Calculated properties

A Ga atom (in C2H5Ga; bonded to C, and to 4 O of the surface) of the adsorbed product of the step O-H* + O-GaEt2* → (O)2GaEt* + C2H6 (earlier: GaEt3 binds at O-H and loses Et as C2H6) on hydroxylated rutile SnO$_{2}$(110) with 4.7 terminal and 4.7 bridging OH per nm² (coverage 0.78 per nm²) was studied in PBEsol ΔSCF on r2SCAN+rVV10 geometries (remark: not checked against measurements; the product may have lower forms), where its Ga 2p3/2 core-level shift (CLS) vs. gas-phase TEGa Ga bonded to 3 C equals 0.09 eV.

Within r2SCAN with HSE06 band edges, Ru substituting for In in ordered In$_{0.5}$Al$_{0.5}$P [P-4m2] (in the growth that favours it most, with chemical potentials relative to the elements of -0.72 eV for Ru and -0.09 eV for In) (remark: not checked against measurements) is found to have a formation energy at the VBM for charge state +2 of 1.75 eV, a formation energy at the VBM for charge state +1 of 1.60 eV, a formation energy at the VBM for charge state 0 of 2.54 eV, a formation energy at the VBM for charge state -1 of 4.07 eV, a formation energy at the VBM for charge state -2 of 6.18 eV and a ΔH$_{f}$ (E$_{F}$ = E$_{VBM}$ + E$_{g}$/2) of 2.54 eV.

Within r2SCAN+rVV10, the reaction O-H* + ZrCp(NMe2)3 → O-Zr(C5H5)(NMe2)2* + HNMe2 (first ligand exchange) on m-HfO$_{2}$(-111) carrying 2.3 terminal OH/nm², 2.3 bridging OH/nm² and 2.3 H$_{2}$O/nm² (1.31 nm² cell) (remark: this method missed its lab check on barriers; includes a rearrangement after desorption) is found to have a ΔE‡_overall, largest rise from any state to a subsequent one, desorption step included of 0.20 eV.

Within r2SCAN-D4//ωB97X-D3(BJ), the reactant complex of the gas-phase abstraction Ru(C6H6)(chd) + F → Ru(cyclo[CH2CHCHCHCHCH])(C6H6) + HF (doublet; chd: 1,3-cyclohexadiene) (remark: not checked against measurements) is found to have an enthalpy minus the summed enthalpies of the isolated reactants, all at 298 K of -256.9 kJ mol⁻¹.

the reaction Ru(MeCp)2* → Ru(cyclo[C(CH2)CHCHCHCH])(MeCp)* + H* on Ru(0001) precovered with 10.1 H per nm² (1.59 nm² cell) was studied in RPBE//rev-vdW-DF2 (remark: the search may have missed a lower arrangement of the layer; the reactant is unbound in this method, so this means little), where its intrinsic activation energy of the surface step, from the adsorbed reactant equals 0.80 eV.

Within optB88-vdW on rev-vdW-DF2 geometries, an ordered monolayer of the phosphonic acid C12H27O3P (R-PO(OH)2 → RPO3* + H2, R = dodecyl) on clean iridium (111) surface (3.93 molecules per nm², 1 per cell) (remark: this kind of calculation missed its lab check; such changes were mostly too negative; noisy by about 0.05 eV) is found to have a work function shift relative to the uncoated surface of -1.64 eV.

Within PBEsol ΔSCF on HSE06+D3(BJ) geometries, a Mo atom (bonded to 5 S at 2.37 to 2.40 Å; 2.3 Å from the defect's centre; 3.0 Å into the monolayer MoS2 from the other interface) at an S vacancy (charge -2; spin moment 2 μB; 1.5 Å into the monolayer MoS2 from the interface) in a stack of a-HfO$_{2}$ on monolayer MoS$_{2}$ (remark: atoms' shifts narrowly missed their lab check; one small model of the interface; the mean of any spin-split line) is found to have a ΔE$_{B}$(Mo 3d) relative to the same atom in the defect-free system of -1.30 eV.

Within r2SCAN+rVV10, the reaction N2H4(g) + H* → N2H3* + H2(g) (exchange with a surface group; the molecule's H atom bonds to the surface group's H atom, and the rest of the molecule stays on the surface) at a surface Al atom on AlN (0001) surface, H-covered (H on three top atoms in four, 1.00 nm² cell) (remark: not checked against measurements) is found to have an intrinsic activation energy (adsorbed state to transition state) of 0.54 eV and an E(TS) − E(separated reactants) of -3.04 eV.

Within harmonic transition-state theory on r2SCAN+rVV10//rev-vdW-DF2, the conversion of adsorbed Mo(acac)3 into adsorbed Mo(CH$_{3}$C(O)CC(CH$_{3}$)O)(acac)2 plus adsorbed H on Mo(110) covered beforehand with 1.1 acac per nm² (1.75 nm² cell, acac: acetylacetonate) (remark: the same calculation in rev-vdW-DF2 missed its lab check on clean surfaces' barriers; the layer rearranges into a higher form than its reference, and a lower one may exist; the search may have missed a lower arrangement of the layer; may be too fast, as any rise to the separated fragments isn't counted) is found to have a log10 of the forward rate constant in s⁻¹ at 200 °C of 10.7, a log10 of the forward rate constant in s⁻¹ at 300 °C of 11.2, a log10 of the forward rate constant in s⁻¹ at 400 °C of 11.6 and a log10 of the unblocked reaction probability per gas-surface encounter at 300 °C (no blocking by the layer) of 0.0.

Within harmonic transition-state theory on r2SCAN+rVV10//rev-vdW-DF2, the reaction Ni(CH2CHCH2)2* + H* → Ni(CH2CHCH2)* + CH3CHCH2* on Ni-terminated δ-Ni2Si(100) (axes b < a < c) precovered with 7.6 H per nm² (1.05 nm² cell) (remark: the same calculation in rev-vdW-DF2 missed its lab check on clean surfaces' barriers; the layer rearranges into a higher form than its reference, and a lower one may exist; may be too fast, as any rise to the separated fragments isn't counted) is found to have a log10 of the forward rate constant in s⁻¹ at 200 °C, per site at unit coverages of 7.4, a log10 of the forward rate constant in s⁻¹ at 300 °C, per site at unit coverages of 8.3 and a log10 of the forward rate constant in s⁻¹ at 400 °C, per site at unit coverages of 8.9.

gaseous Ru(CO)3(PH3) (name: tricarbonyl(phosphine)ruthenium) was studied in G0W0@ωB97X-D3(BJ)//ωB97X-D3(BJ) (remark: not checked against measurements), where its BE of occupied level 13 (levels counted from the highest, degeneracies grouped) equals 18.7 eV, its BE of occupied level 14 (levels counted from the highest, degeneracies grouped) equals 22.1 eV and its BE of occupied level 15 (levels counted from the highest, degeneracies grouped) equals 34.2 eV.

Pd substituting for Al in B3 AlP was studied in HSE06 hybrid DFT (remark: a charge may not be stable), where its lowest thermodynamically stable charge state equals -2 e.

Within CCSD(T)//ωB97X-D3(BJ), the gas-phase dissociative electron attachment e⁻ + TiH(vinyl)3 → Ti(vinyl)3 + H⁻ (remark: not checked against measurements; some of this molecule's thresholds have a large triples correction) is found to have a thermochemical threshold at 0 K of 1.88 eV.

an O vacancy with added H near the interface of SiO2 on Si0.5Ge0.5(001) strained to Si (0.3 Å into the Si0.5Ge0.5 from interface 1) was studied in HSE06 hybrid DFT (remark: one site in one model), where its net spin polarization N↑ − N↓ in charge state 0 equals 1 Bohr magnetons, its d$_{min}$ of the H atom (bond to Si, q = 0) equals 1.489 Å, its IAO charge of the H atom, charge state 0 equals -0.11 e and its peak single-atom spin from Hirshfeld population analysis, on Si, in the 0 charge state equals 0.48 Bohr magnetons.

A surface Al atom (bonded to 9 Al, and to Si of the adsorbate; 0.2 Å above the adsorbate-free surface's top heavy atom) beside reacted SiHCl3 (split into Cl2HSi (on Al) and Cl (on Al)) on bare Al(111) surface (coverage 0.91 per nm²) was studied in r2SCAN+rVV10 (remark: other products may be lower), where its min. Al-Al bond distance equals 2.83 Å, its max. Al-Al bond distance equals 2.95 Å and its distance from surface Al to the bonded Si atom of the adsorbate equals 2.49 Å.

gaseous NbF5(SMe2)⁺ (doublet, in loosely held pieces, cation of: (dimethyl sulfide)pentafluoroniobium) was studied in ωB97X-D3(BJ), where its ZPE equals 2.390 eV.

Within HSE06 hybrid DFT, substitutional Cd in Ge (at the measured lattice, charge 0, spin 1, about C3v symmetry, nucleus: Cd with 4 Ge at 2.51 to 2.57 Å, part of the defect, 2.57 Å from the atom with the most spin) (remark: probably depends on the cell's size; sensitive to the k-mesh) is found to have a local spin population from Voronoi analysis of 0.165 electrons, a local s-channel spin population (PAW-sphere projection) of -0.005 electrons, a net p-electron spin within the atom's projector augmented-wave sphere of 0.094 electrons, a d-projected spin magnetization within the atom's PAW sphere of 0.019 electrons and an atomic f spin population ρ$_{f}$ (PAW sphere) of 0.001 electrons.

The band of the antisymmetric Mo-O stretch of O bonded to Mo (one mode per cell) at the reacting site after the step Si-H* + MoO2Cl2 → Si-MoO2Cl* + HCl on Si(110) slab with a single H atom adsorbed on every top-layer atom (1.3 nm² cell) was studied in DFT (PBEsol) (remark: another conformer than in r2SCAN+rVV10; the product may have lower forms), where its harmonic frequency equals 961 cm⁻¹.

Within HSE06 ΔSCF, a Si atom (bonded to 3 O at 1.62 to 1.64 Å and 1 Si at 2.41 Å; 1.2 Å from the defect's centre; 4.0 Å into the amorphous SiO2 from the interface) at an O vacancy (charge 0; 3.4 Å into the amorphous SiO2 from the interface) in a stack of SiO$_{2}$/Si$_{0.75}$Ge$_{0.25}$(110) stack with the Si$_{0.75}$Ge$_{0.25}$ coherently strained to silicon (remark: atoms' shifts narrowly missed their lab check; one small model of the interface; the frozen core made Si's shifts 12% too large in test molecules; includes this model's interface dipole) is found to have a Si 2p BE shift (reference: mean line position inside defect-free Si$_{0.75}$Ge$_{0.25}$) of 3.31 eV.

A Pd interstitial defect in ceria (CeO$_{2}$) [Fm-3m] (with the pure elements as reservoirs) was studied in r2SCAN with HSE06 band edges (remark: a lower state may be missing; not checked against measurements), where its ΔH$_{f}$ (E$_{F}$ = E$_{VBM}$ + E$_{g}$/2) equals 2.80 eV and its energetically most favorable charge state, Fermi level halfway between VBM and CBM equals 2 e.

a Pt self-adatom on Pt(111) in the presence of 0.25 ML N was studied in r2SCAN+rVV10 (remark: the program warned about an electronic state; the added element's arrangement is assumed), where its d$_{min}$(adatom–N) at the saddle point of the lowest-energy hopping path equals 1.85 Å, its Δz from the clean surface's topmost atom, at the saddle point of the hop with the lowest activation energy equals 1.44 Å, its Bader partial charge at the lowest-barrier hop's transition state equals 0.26 e and its absolute Hirshfeld spin moment of the adatom at the saddle point of the easiest hop equals 0.00 Bohr magnetons.

the reaction Ni(EtCp)2* → Ni(EtCp)* + (EtCp)* on Ni/Si-terminated NiSi(111) precovered with 1.3 (EtCp) per nm² (1.54 nm² cell) was studied in rev-vdW-DF2 (remark: this method missed its lab check on clean surfaces' barriers; DFT didn't follow the whole path), where its intrinsic activation energy of the surface step, from the adsorbed reactant equals 1.38 eV and its reverse barrier referenced to the products adsorbed separately equals 3.77 eV.

Within r2SCAN+rVV10, wz-GaN:Ca,Zr with 16.7% Ca and 16.7% Zr as percentages of all cation sites ((0001) film at 0% biaxial strain, one quasi-random Ga32Ca8Zr8N48 cell, single domain) is found to have a clamped-ion term e33^(0) of -0.82 C m⁻², an internal-strain term of e33 of 2.31 C m⁻² and a clamped-ion elastic constant C33 of 348 GPa.

initially bare Si-Co-Si-trilayer-terminated CoSi$_{2}$(111) after adsorption of 12.8 N per nm² (1.10 nm² cell) was studied in r2SCAN+rVV10 (remark: a rebuilt layer, which a real surface needn't reach), where its Q$_{Bader}$ (mean) of added N bound to 3 Si equals -2.37 e and its average N–Si bond length of added N bonded to 3 Si equals 1.749 Å.